Simulation summary

tetragonal TiAl [#123], superlattice intrinsic stacking fault on (111), 1/6[11-2] shift, biaxially compressed by 2% parallel to the fault by RPBE on r2SCAN geometries (remark: the same calculation in r2SCAN missed its lab check) → fault energy per unit area 185 mJ/m²
H-passivated Si(001)-(2×1) with +1.5% biaxial in-plane strain, reaction SiH4(g) + H* → SiH3* + H2(g) (exchange with a surface group; the molecule's Si atom gives one of its own H atoms to the leaving group, and takes the surface's) at a surface Si atom, lateral cell area of 2.44 nm² by transition-state theory on rev-vdW-DF2//r2SCAN+rVV10 (remark: not checked against measurements) → log10(rate/s⁻¹) per free site from the gas at 1 Torr, 400 °C -10.3, log10(rate/s⁻¹) per free site from the gas at 1 Torr, 600 °C -6.6, log10(rate/s⁻¹) per free site from the gas at 1 Torr, 800 °C -4.3, log10(rate/s⁻¹) per free site from the gas at 1 Torr, 1000 °C -2.6
rutile-phase TiO2 doped substitutionally with 1 Nd in place of Ti and interstitially with 1 H per 8 formula units, lowest in energy of the arrangements tried, cell shape and volume relaxed, space group P1 by LDA (remark: not checked against measurements; the rutile cell is partly reconstructed; 4f levels left out) → computed band gap 2.31 eV
gas-phase diatomic MnI dissociating to Mn + I by PBE0-D3(BJ)//ωB97X-D3(BJ) (remark: not checked against measurements; includes a large, rough spin-orbit shift) → 0 K bond dissociation energy 2.52 eV
splitting of Ti(CH2)Cl3* into TiCl3* and CH2* on the Al3Ti(110) surface with aluminum as the outermost layer by RPBE//rev-vdW-DF2 (remark: this method puts whole depositions too far uphill) → energy of reaction with all species adsorbed separately 0.06 eV
complexed product pair [SiCl2(CH2CH2CH3)···SiCl(NH2)3] from the reaction of SiCl3(CH2CH2CH3) with Si(NH2)3 in the gas phase, doublet; second reactant: a molecular model of a K centre, which is a threefold Si with an unpaired electron; surface modeled: silicon nitride by ωB97M-V//ωB97X-D3(BJ) (remark: not checked against measurements) → enthalpy change from the free reactants at 298 K -56.9 kJ mol⁻¹
free-standing (100) film of 6 cation layers cut from body-centred tetragonal (P42/mnm) AlN, bare slab, Miller indices for a 5.3 × 5.3 × 3.1 Å cell by r2SCAN+rVV10 (remark: not checked against measurements; the k-mesh can miss a band edge) → ionization energy averaged over both surfaces 5.86 eV, mean of the top- and bottom-surface EAs 2.12 eV, computed band gap (counting any surface states) 3.74 eV
AlH(CH3) adsorbed on Al-terminated θ-CuAl2(001) precovered with 2.2 hfac per nm², 1.83 nm² cell, hfac: hexafluoroacetylacetonate by rev-vdW-DF2 (remark: the layer rearranges into a lower form than its reference; the search may have missed a lower arrangement of the layer) → d_min(Al_ads-Al_surf) 2.62 Å, d_min(H–Al), adsorbate H to surface Al 1.71 Å, intra-adsorbate Al–C bond length 1.96 Å, intra-adsorbate C–H bond length 1.10 Å, intra-adsorbate Al–H bond length 1.75 Å
amorphous Al2O3 with 7.2 OH per 100 Å² of surface, reaction [C6H5N]H* + HfCl4 → [C6H5N]HfCl3* + HCl at a full inhibitor layer of aniline (bound by aniline + OH* → C6H6N* + H2O; 4.5 per nm²), less one molecule per cell,, 1.11 nm² slab cell, gas phase at 10 Pa by transition-state theory on HSE06-D3(BJ)//r2SCAN+rVV10 (remark: not checked against measurements; one patch of a glass that a learned potential made; the slab has a lower form; with estimated vibrations) → log10 of the rate constant from the adsorbed state in s⁻¹ at 250 °C -4.0
4H-SiC, complex of B on the Si site and O at an interstitial site, 4H polytype, -1 charge state, Si site with 4 C neighbors at 1.89–1.90 Å by r²SCAN (remark: such values missed their lab check) → C 1s XPS binding energy shift from the pristine host (initial-state approximation, one atom 1.8 Å away from the defect center) -1.09 eV, C 1s XPS binding energy shift from the pristine host (initial-state approximation, one atom 2.0 Å away from the defect center) 0.38 eV, average change in carbon 1s binding energy from its perfect-crystal value for 2 atoms 2.1 Å from the defect center (initial-state approximation) -0.63 eV, Si 2p XPS binding energy shift from the pristine host (initial-state approximation, one atom 2.5 Å away from the defect center) -0.19 eV, average change in silicon 2p binding energy from its perfect-crystal value for 2 atoms 2.9 Å from the defect center (initial-state approximation) -0.54 eV, initial-state Si 2p core-level binding energy shift relative to the pristine crystal, averaged over 2 atoms at 3.1 Å from the defect center (lower value of 2 inequivalent site types at that distance) -0.71 eV
bare monoclinic-phase HfO2 (-111) substrate, C atom (bonded to H, 2 C and Ru; one of 7 alike) of intact adsorbed Ru(EtCp)2, coverage 0.76 × 10¹⁴ cm⁻² by r2SCAN+rVV10 → d_C-H 1.08 Å, internuclear distance of the carbon-carbon bond 1.43 Å, d_C-Ru 2.18 Å, height along the surface normal, measured from the adsorbate-free slab's topmost heavy atom 5.6 Å
WSi2, (3 2 -1) surface, C11b structure, unreconstructed, vicinal to (110), lowest-energy edge termination in PBEsol at midway chemical potentials, whose least coordinated atom is Si with 5 neighbours, stoichiometric by r2SCAN+rVV10 on rescaled PBEsol geometries (remark: not checked against measurements) → surface energy per unit area 2.78 J/m²